Computed values

A (100) thin film of HfO2 (thickness ≈ 9 Å, Sn substituted for the outermost Hf) was studied in DFT-LDA, where its EA equals 5.5 eV.
Within SCAN, CoNiSi2 (space group Pmm2, No. 25) is found to have a DOS within ~0.2 eV of EF of 0.231 states/eV per atom, a mean carrier speed at the Fermi energy of 5.316 10⁵ m/s, an electron spin polarization in an energy window around EF of -29.00 % and a largest atomic spin magnetic moment of 0.579 μ_B.
NiPt7GeSi7 (space group Pm, No. 6) was studied in PET-OMat-S (machine-learned potential), where its volume per atom equals 15 Å3/atom.
The (001) surface of Ta2TiGe2Si4 (space group C222, No. 21) (t_film = 6.7 Å) was studied in GGA-PBE, where its surface energy equals 2.4 J m-2.
Within PBE+D3(BJ), an isolated sheet of Mo2SSe3 (space group Cm, No. 8) (2-layer slab) (remark: doubtful) is found to have an ionization potential of 4.8 eV.
Within GGA-PBE, CdZnO2 (space group R-3m) is found to have a theoretical electronic band gap of 0.0 eV.
The (100) surface of MoCo2B4 (space group Immm, No. 71) (t_film = 4.5 Å) was studied in GGA-PBE, where its E_vac − EF equals 5.1 eV.
InGa5Te5Se (space group Cm) was studied in DFT-LDA, where its average electron effective mass equals 0.15 mₑ.
The (001) surface of rock salt TiN (t_film = 19.1 Å) was studied in PET-OMAD-S (machine-learned potential), where its surface energy equals 1.4 J m-2.
The (001) surface of C54 TiSi2 (space group Fddd, No. 70) (t_film = 8.6 Å) was studied in DFT-LDA, where its DOS within ~0.2 eV of EF equals 0.769 states/eV per atom.
Neutral lithium in an interstitial position (Li_i) in coesite (SiO2) (space group C2/c, No. 15) (in the oxygen-rich limit, using a cell of 24 atoms) was studied in GGA-PBE, where its energy of formation equals 2.3 eV.
Within r²SCAN, a neutral vacant hafnium site (VHf) (6-fold site) in Hf3Ge2 (space group P4/mbm, No. 127) (supercell of 30 atoms) is found to have an average outward relaxation of the first-neighbor shell around the defect of -0.052 Å and a maximum host-atom displacement of 0.121 Å.
Within r2SCAN+rVV10, gallium substituting for tin (GaSn) (next to 5 S and 1 Se) in SnSSe (space group P1, No. 1) (1/8 substitution) (remark: doubtful: it includes the strain energy of another functional's geometry) is found to have a substitution energy of 0.9 eV.
Within GGA-PBE, the (001) surface of PbI2 (space group P42/mnm, No. 136) (t_film = 7.1 Å) (remark: doubtful: it includes the strain energy of another functional's geometry) is found to have a surface energy of 0.2 J m-2.
TaSiC2 (space group R3m, No. 160) was studied in GGA-PBEsol, where its lowest ω_opt(Γ) (< 0 if imaginary) equals 136.3 cm-1.
Within HSE06@PBE, the (11-20) surface of LaLuO3 (space group P3m1, No. 156) (t_film = 5.6 Å) is found to have a theoretical minimum direct energy gap of 4.446 eV. When bulk LaLuO3 (perovskite, Pnma) is measured, the optical gap is 5.6 eV.